DFT results

According to DFT (r2SCAN), C$_3$HfNTi$_3$(01-18) surface (R3m) has a r²SCAN adsorption energy E$_{ads}$ of molecularly adsorbed NH$_3$ of -1.04 eV.
According to DFT (r2SCAN), the (0001) surface of LiSn3 (R-3m) has a r²SCAN adsorption energy E$_{ads}$ of molecularly adsorbed NH$_3$ of -0.78 eV.